Simulation summary

bilayer of α-In2Se3-type In2S3 (fourfold side down) on α-In2Se3-type In2S3 (fourfold side up) midway between AcBbA BcCaB and AcBbA CaAbC stacking, at 8 GPa vertical pressure, sites listed from the bottom up, capitals for anions | HSE06-D3(BJ) on r²SCAN+rVV10 geometries (remark: not checked against measurements; a layer's own planes slip at some shifts, so it may keep its form only by symmetry; sensitive to the layer spacing, which this method didn't relax) | energy (enthalpy) relative to AcBbA BcCaB stacking: 104.26 meV per unit cell